Task: estimate the r²SCAN+rVV10 result for a neutral N atom on Si's site in Si(111):H (surface supercell of 1.15 nm²).
Answer: mean length of the N atom's bonds to the host (in the eighth atomic layer) 1.85 Å and mean N–host bond length in the top atomic layer, without that site's H 1.86 Å